Computed values

Compound & System & Functional & Remark & Result \\
\hline
SiO$_{2}$-covered 4H-SiC(1$\bar{1}$00) & Si atom (bonded to 3 O at 1.63 to 1.64 Å; 1.5 Å from the defect's centre; 4.1 Å into the amorphous SiO2 from the interface) at an O vacancy (charge 0; 4.6 Å into the amorphous SiO2 from the interface) in a stack & HSE06 ΔSCF & atoms' shifts narrowly missed their lab check; one small model of the interface; the frozen core made Si's shifts 12% too large in test molecules; includes this model's interface dipole & Si 2p XPS chemical shift from the mean binding energy in the defect-free 4H-SiC interior 1.87 eV \\
epi-Si$_{0.5}$Ge$_{0.5}$ on (001) Si with no strain relaxation & Si atom (bonded to 3 Si at 2.33 to 2.35 Å and 1 Ge at 2.39 Å; 3.2 Å from the defect's centre; 6.3 Å into the Si0.5Ge0.5 from the interface) at interstitial H (charge +1; 8.3 Å into the Si0.5Ge0.5 from the interface) in a stack & PBEsol ΔSCF on HSE06 geometries & atoms' shifts narrowly missed their lab check; one small model of the interface; the frozen core made Si's shifts 12% too large in test molecules & Si 2p binding energy shift with respect to the same atom without the defect 0.28 eV; initial-state component of the Si 2p CLS vs. the same atom in the defect-free cell 0.29 eV; screening part of the defect-induced Si 2p core-level shift (same atom, with vs. without the defect) -0.01 eV \\
nitrided SiO2 on Si(001) & Si atom (bonded to 1 H at 1.52 Å, 1 O at 1.65 Å and 2 Si at 2.33 to 2.34 Å; bonded to the added H; 1.3 Å into the Si from the interface) at a regular Si-Si bond with added H and OH (charge 0; 1.0 Å into the Si from the interface) in a stack & PBEsol ΔSCF on HSE06 geometries & atoms' shifts narrowly missed their lab check; one small model of the interface; the frozen core made Si's shifts 12% too large in test molecules & Si 2p core-level shift relative to the mean binding energy inside defect-free Si 1.05 eV; initial-state part of ΔE$_{B}$(Si 2p) w.r.t. the mean E$_{B}$ of interior sites in the Si with the defect absent 0.62 eV; final-state relaxation part of the Si 2p chemical shift vs. the average line inside defect-free silicon 0.43 eV \\